[LDA on r²SCAN+rVV10 geometries] unsupported 6-cation-layer Hf₀.₅Zr₀.₅O₂ (001) slab cleaved from the antipolar Pbca phase, Miller indices referred to a 10.0 × 5.2 × 5.1 Å cell, alternating Hf and Zr planes, 5 H₂O adsorbed per 53 Å² cell on each surface (remark: not checked against measurements; some molecules are loosely bound and turn easily; sensitive to the arrangement of H): absolute electrostatic potential energy difference between the vacuum regions on either side of the slab = 0.01 eV
[PBEsol on r²SCAN+rVV10 geometries] free-standing (-111) slab of monoclinic (P21/c) HfO₂ with 5 cation layers, surface loading of 5 H₂O for every 44 Å² of each face (remark: not checked against measurements; some molecules are loosely bound and turn easily; sensitive to the arrangement of H): absolute electrostatic potential energy difference between the vacuum regions on either side of the slab = 0.00 eV